| crystal | functional | barrier height for holes going from Sr₂TiO₄ to ZrGeTe₄ [eV] | barrier height for electrons going from ZrGeTe₄ to Sr₂TiO₄ [eV] |
|---|---|---|---|
| I4/mmm Sr2TiO4(001) on Cmc21 ZrGeTe4(010) | r²SCAN+rVV10 with HSE06 band edges | -1.17 | 1.72 |